reaction Ni(acac)* + O* → Ni(CH3C(O)CHC(CH2)O)* + OH* on Ni(111), acac: acetylacetonate; RPBE//rev-vdW-DF2 (remark: the barrier may be too low, as DFT didn't follow the whole path); Ea relative to separately adsorbed reactants: 1.56 eV